Computed values

* orthorhombic potassium copper vanadium selenide K2CuVSe4 (001) in Fddd: r2SCAN+rVV10 surface energy γ 0.21 J/m2
* rhombohedral Ga13Al14Ge2As27 in R3: r2SCANh formation enthalpy -0.53 eV atom⁻¹
* triclinic PbBi22TcAs8Se24 in P1: r2SCAN+rVV10 largest site-resolved magnetic moment 1.97 μ_B, net magnetization 0.00 T, min(E_non-FM) − EFM -2 meV per magnetic atom
* orthorhombic lithium copper iodide Li2CuI3 (100) in Cmc21: r2SCAN+rVV10 surface energy γ 0.22 J/m2